Computed values

| Formula | System | Functional | Result |
|---|---|---|---|
| an intermediate of the gas-phase ligand exchange TaH(CH3)2Cl2 + BH3 → TaH2(CH3)Cl2 + BH2CH3 | singlet, with both the old and the new bonds | ωB97X-D3(BJ) | Ta-C distance (bond that the reaction breaks) 2.54 Å; Ta-C Mayer bond order (bond that the reaction breaks) 0.28; B-H distance (bond that the reaction breaks) 1.28 Å; B-H Mayer bond order (bond that the reaction breaks) 0.58; Ta-H distance (bond that the reaction forms) 1.95 Å; Ta-H Mayer bond order (bond that the reaction forms) 0.36 |
| gas-phase ligand-exchange reaction Ta(CH3)2Cl3 + Al(CH3)3 → Ta(CH3)3Cl2 + Al(CH3)2Cl | - | ωB97X-D3(BJ) | Ta-C distance (new bond in the first product) 2.14 Å; Ta-C Mayer bond order (new bond in the first product) 1.10; Hirshfeld charge on the Ta in the first product 0.68 e; Al-Cl distance (new bond in the second product) 2.11 Å; Al-Cl Mayer bond order (new bond in the second product) 1.14; Hirshfeld charge on the Al in the second product 0.58 e |